Computed values

crystal & symmetry & case & method & result \\
\hline
Zr4GeAlC2 & P-6m2 & - & DFT-PBE & electronic density of states near the Fermi level (within about 0.2 eV) 0.371 states/eV per atom \\
ZnSiO3 & C2/m, no. 12 & uniaxial strain ∥ [010]: +1% & DFT-PBE & energy relative to the unstrained structure 0.741 meV/atom; longitudinal stress in uniaxial tension (+) or compression (−) 2.677 GPa \\
ordered Hf0.5Zr0.5GeO4 & P2, no. 3 & - & PBEsol+U & average electron effective mass 0.61 mₑ \\
Co3ScB2 & P6/mmm, no. 191 & (11-20) biaxial strain, ε = +0.75% & DFT-PBE & electronic density of states near the Fermi level (within about 0.2 eV) 0.573 states/eV per atom; energy relative to the unstrained structure 1.614 meV/atom; mean in-plane stress σ∥ (positive = tensile) 3.246 GPa \\